Calculated properties

compound	space group	functional	result	experiment
hexagonal Ta5MgN6	P63/mmc, hexagonal	r2SCAN meta-GGA	theoretical density 13.24 g/cm³; energy relative to competing phases 60 meV atom⁻¹; cohesion energy 7.17 eV atom⁻¹; density of states at the Fermi level 0.29 per eV per atom	-
hexagonal Ca5As3	P63/mcm, hexagonal	r2SCAN+rVV10	theoretical density 3.39 g/cm³; energy relative to competing phases -29 meV atom⁻¹; cohesion energy 3.86 eV atom⁻¹; density of states at the Fermi level 0.06 per eV per atom	density = 3.42 g/cm³ (Mn5Si3 type, X-ray density, X-ray diffraction)
cubic Nb2Hf7N9	Fm-3m, cubic	r2SCAN meta-GGA	theoretical density 12.62 g/cm³; energy relative to competing phases 61 meV atom⁻¹; cohesion energy 7.36 eV atom⁻¹; density of states at the Fermi level 0.32 per eV per atom	-
rhombohedral Na2SnS6H6	R-3, rhombohedral	r2SCAN+rVV10	theoretical density 2.28 g/cm³; energy relative to competing phases 24 meV atom⁻¹; cohesion energy 3.05 eV atom⁻¹	-
Y2Ru	Pnnm	r2SCAN meta-GGA	theoretical density 5.60 g/cm³; energy relative to competing phases 111 meV atom⁻¹; cohesion energy 5.06 eV atom⁻¹; density of states at the Fermi level 0.28 per eV per atom	-
vacancy-ordered double perovskite Cs2TeCl6	Fm-3m	r2SCAN meta-GGA	theoretical density 3.41 g/cm³; energy relative to competing phases -95 meV atom⁻¹; cohesion energy 2.80 eV atom⁻¹	density = 3.51 g/cm³ (cubic)
trigonal Mg16GeTe18	P3, trigonal	r2SCAN+rVV10	theoretical density 3.89 g/cm³; energy relative to competing phases 26 meV atom⁻¹; cohesion energy 3.14 eV atom⁻¹	-
rhombohedral Ir2K3H9	R-3c, rhombohedral	r2SCAN meta-GGA	theoretical density 4.13 g/cm³; energy relative to competing phases 33 meV atom⁻¹; cohesion energy 3.07 eV atom⁻¹	-
trigonal Ga6CuIr3	P3m1, trigonal	r2SCAN meta-GGA	theoretical density 11.25 g/cm³; energy relative to competing phases 68 meV atom⁻¹; cohesion energy 4.60 eV atom⁻¹; density of states at the Fermi level 0.37 per eV per atom	-
La2ScPdGa	Cmmm	r2SCAN meta-GGA	theoretical density 6.36 g/cm³; cohesion energy 4.35 eV atom⁻¹; density of states at the Fermi level 0.98 per eV per atom	-
tetragonal Be2SiC2	P-4m2, tetragonal	r2SCAN+rVV10	theoretical density 2.88 g/cm³; energy relative to competing phases 241 meV atom⁻¹; cohesion energy 5.67 eV atom⁻¹	-
cubic Sc4Si3	I-43d, cubic	r2SCAN meta-GGA	theoretical density 3.19 g/cm³; energy relative to competing phases 63 meV atom⁻¹; cohesion energy 5.07 eV atom⁻¹; density of states at the Fermi level 0.13 per eV per atom	-
Pb2PoO6	P-31m	r2SCAN meta-GGA	theoretical density 9.25 g/cm³; energy relative to competing phases 60 meV atom⁻¹; cohesion energy 3.71 eV atom⁻¹	-
Ti2Ni7	P-31m	r2SCAN meta-GGA	theoretical density 8.27 g/cm³; energy relative to competing phases 20 meV atom⁻¹; cohesion energy 5.05 eV atom⁻¹; density of states at the Fermi level 0.27 per eV per atom	-
ThMgAu2Al	P4/nmm	r2SCAN meta-GGA	theoretical density 10.55 g/cm³; energy relative to competing phases 49 meV atom⁻¹; cohesion energy 4.26 eV atom⁻¹; density of states at the Fermi level 0.68 per eV per atom	-
SrCa2GeI2	Fddd	r2SCAN+rVV10	theoretical density 3.96 g/cm³; energy relative to competing phases 31 meV atom⁻¹; cohesion energy 3.53 eV atom⁻¹	-
cubic Ta4BC3	Pm-3m, cubic	r2SCAN meta-GGA	theoretical density 14.14 g/cm³; energy relative to competing phases 29 meV atom⁻¹; cohesion energy 8.32 eV atom⁻¹; density of states at the Fermi level 0.28 per eV per atom	-
cubic In3Pt3Ge4	Im-3m, cubic	r2SCAN meta-GGA	theoretical density 10.66 g/cm³; energy relative to competing phases 58 meV atom⁻¹; cohesion energy 4.34 eV atom⁻¹; density of states at the Fermi level 0.25 per eV per atom	-
Li2CuSiS4	Pmn21	r2SCAN meta-GGA	theoretical density 2.55 g/cm³; energy relative to competing phases 69 meV atom⁻¹; cohesion energy 3.86 eV atom⁻¹	-
Hg35CdO35(O3)	P1	HSE06 hybrid DFT	theoretical density 9.47 g/cm³	-
hexagonal Hf2CrN4	P63/mmc, hexagonal	r2SCAN meta-GGA	theoretical density 9.59 g/cm³; energy relative to competing phases 115 meV atom⁻¹; cohesion energy 6.43 eV atom⁻¹; density of states at the Fermi level 0.20 per eV per atom	-
ScZrN2	P4/nmm	r2SCAN meta-GGA	theoretical density 5.82 g/cm³; energy relative to competing phases 13 meV atom⁻¹; cohesion energy 6.91 eV atom⁻¹; density of states at the Fermi level 0.22 per eV per atom	-
NaCaAu2As2	P-3m1	r2SCAN meta-GGA	theoretical density 7.35 g/cm³; energy relative to competing phases 22 meV atom⁻¹; cohesion energy 3.32 eV atom⁻¹; density of states at the Fermi level 0.33 per eV per atom	-
cubic ordered Mg0.75Hg0.25Se	P-43m, cubic	r2SCAN+rVV10	theoretical density 4.58 g/cm³; energy relative to competing phases 31 meV atom⁻¹; cohesion energy 3.26 eV atom⁻¹	-
L12 Ni3Ge	-	r2SCAN+rVV10	theoretical density 9.46 g/cm³; energy relative to competing phases -42 meV atom⁻¹; cohesion energy 4.96 eV atom⁻¹; density of states at the Fermi level 0.53 per eV per atom	-
rhombohedral SnAlNaP2	R3m, rhombohedral	r2SCAN+rVV10	theoretical density 3.29 g/cm³; cohesion energy 3.60 eV atom⁻¹	-
rhombohedral SnPt2Hf2Ge	R3m, rhombohedral	r2SCAN+rVV10	theoretical density 12.92 g/cm³; energy relative to competing phases 15 meV atom⁻¹; cohesion energy 6.58 eV atom⁻¹	-
hexagonal CuCeSb	P63/mmc, hexagonal	r2SCAN meta-GGA	theoretical density 7.48 g/cm³; energy relative to competing phases 75 meV atom⁻¹; cohesion energy 4.34 eV atom⁻¹; density of states at the Fermi level 0.15 per eV per atom	-
monoclinic PbCl4	C2/c, monoclinic	r2SCAN+rVV10	theoretical density 3.93 g/cm³; energy relative to competing phases 109 meV atom⁻¹; cohesion energy 2.52 eV atom⁻¹	-
PbGaF7	P21	r2SCAN meta-GGA	theoretical density 6.00 g/cm³; energy relative to competing phases 37 meV atom⁻¹; cohesion energy 3.71 eV atom⁻¹	-
triclinic Sn5Ni5K9O19	P1, triclinic	r2SCAN+U	theoretical density 5.07 g/cm³; energy relative to competing phases 31 meV atom⁻¹	-
monoclinic Pa2O3(OH)4·5H2O	C2, monoclinic	r2SCAN+rVV10	theoretical density 3.96 g/cm³; energy relative to competing phases 83 meV atom⁻¹; cohesion energy 4.54 eV atom⁻¹	-